Simulation summary

## ScAg2Al3 (P6/mmm)
DFT (r2SCAN) results
lowest optical phonon at the zone centre (negative if imaginary): 29.20 cm⁻¹

## BaCa3Pd (Pm-3m)
DFT (PBEsol) results
bulk modulus: 25 GPa

## infinite-layer CaCuO$_{2}$, +2% axial strain along [100] at fixed cross-section
MS-PBEl results
density of states within about 0.2 eV of the Fermi level: 0.179 states/eV per atom
mean Fermi velocity: 6.733 10⁵ m/s
energy relative to the unstrained cell: 3.444 meV/atom
uniaxial stress, positive in tension: 5.278 GPa

## Mg$_{2}$ZrN$_{2}$ (P$\bar{3}$m1)
r²SCAN+SOC results
calculated band gap: 0.00 eV